Calculated properties

r²SCAN run on D019 Ir3Mo finished: calculated E_gap = 0.00 eV
HSEsol run on Al7Ga8Ag15LaLiSe32 (#3) finished: calculated E_gap = 1.87 eV
r2SCAN+rVV10 run on AlPO7NH3S (#143) finished: calculated E_gap = 6.46 eV
HSE run on GaNaKRbCl6 (#4) finished: calculated E_gap = 5.11 eV